single Ru adatom on Ni_1ML/Ru(0001) (pseudomorphic) by r2SCAN+rVV10 (remark: not checked against measurements; the adatom is metastable, as it's lower once it enters or rearranges the surface; it may sink or react before it hops; it's partly embedded in the top layer; the program warned about an electronic state; the added element's arrangement is assumed) => activation energy for adatom exchange with a surface atom 0.348 eV